With PBEsol, we obtain for orthorhombic ordered Ta0.5Nb0.5W (space group Pmmm, orthorhombic) (+3% biaxial strain in the (001) plane) a density of states within about 0.2 eV of the Fermi energy of 0.673 states/eV per atom, a mean Fermi velocity ⟨v_F⟩ of 6.755 10⁵ m/s, a total energy per atom referenced to zero strain of 27.11 meV atom⁻¹ and an average in-plane stress (tensile positive) of 9.157 GPa.

With HSE06, we obtain for CaPd5 (space group F-43m) a density of states within about 0.2 eV of the Fermi energy of 0.533 states/eV per atom.

Calculations on LiZrNiIn (space group P4/nmm) with LAK yield a density of states within about 0.2 eV of the Fermi energy of 0.393 states/eV per atom.

Calculations on cubic Al4AgCo3 (space group Im-3m, cubic) with MS-B86bl yield a density of states within about 0.2 eV of the Fermi energy of 0.287 states/eV per atom, a degree of spin polarisation around E_F of 14.64 % and a largest single-site spin moment (m_max) of 0.933 Bohr magnetons.

Calculations on tetragonal Ga2Cu2Eu (space group P4/nmm, tetragonal) with r2SCAN yield a density of states within about 0.2 eV of the Fermi energy of 1.069 states/eV per atom, a degree of spin polarisation around E_F of 53.56 % and a largest single-site spin moment (m_max) of 6.803 Bohr magnetons.

With MGGAC, we obtain for tetragonal ZnCu3Ni4 (space group I4/mmm, tetragonal) (-2.4% biaxial strain in the (100) plane) (remark: doubtful: the average over energy may be far from the value at the Fermi level itself, and can even change the other way) a density of states within about 0.2 eV of the Fermi energy of 0.990 states/eV per atom.

Calculations on tetragonal Ni2PdLu3 (space group P4/mmm, tetragonal) with MS0 yield a density of states within about 0.2 eV of the Fermi energy of 0.591 states/eV per atom.

Calculations on hexagonal Al2GaC (space group P63/mmc, hexagonal) with r2SCAN+D4 yield a density of states within about 0.2 eV of the Fermi energy of 0.179 states/eV per atom.

With r2SCAN, we obtain for tetragonal SnTe3 (space group P4/nmm, tetragonal) (remark: doubtful) a density of states within about 0.2 eV of the Fermi energy of 0.433 states/eV per atom.

Calculations on cubic Y4NO3 (space group Pm-3m, cubic) with PBEsol yield a density of states within about 0.2 eV of the Fermi energy of 0.295 states/eV per atom, a Hill shear modulus of 107.2 GPa, a modulus of elasticity (Hill average) of 265.6 GPa, an elastic constant C11 of 366.9 GPa, an elastic constant C12 of 70.43 GPa and an elastic constant C44 of 86.17 GPa.

Calculations on trigonal NbHfS2Te2 (space group P3m1, trigonal) with SCAN yield a density of states within about 0.2 eV of the Fermi energy of 0.584 states/eV per atom.

Calculations on hexagonal TaTi2C (space group P63/mmc, hexagonal) (at 15 GPa) with PBEsol yield a density of states within about 0.2 eV of the Fermi energy of 0.835 states/eV per atom.

Calculations on tetragonal GaCo4Fe3 (space group P4/mmm, tetragonal) with mBEEF yield a density of states within about 0.2 eV of the Fermi energy of 0.213 states/eV per atom, a degree of spin polarisation around E_F of 51.95 % and a largest single-site spin moment (m_max) of 2.948 Bohr magnetons.

With r2SCAN, we obtain for tetragonal AgPt4Sr2P3 (space group P-4m2, tetragonal) (remark: doubtful) a density of states within about 0.2 eV of the Fermi energy of 0.385 states/eV per atom.

With LDA, we obtain for tetragonal NpOI (space group P4/nmm, tetragonal) (remark: doubtful) a density of states within about 0.2 eV of the Fermi energy of 2.348 states/eV per atom and a degree of spin polarisation around E_F of 100 %.

Calculations on tetragonal GaFe5V4 (space group P4/mmm, tetragonal) with PBEsol yield a density of states within about 0.2 eV of the Fermi energy of 1.082 states/eV per atom, a degree of spin polarisation around E_F of 59.12 %, a largest single-site spin moment (m_max) of 0.934 Bohr magnetons, a magnetocrystalline anisotropy K per atom (K > 0 for an easy axis) of 0.000 meV atom⁻¹, a uniaxial magnetocrystalline anisotropy constant K_u (positive for easy axis) of -0.006 MJ/m³ and a μ_orb of the most magnetic element of 0.008 Bohr magnetons.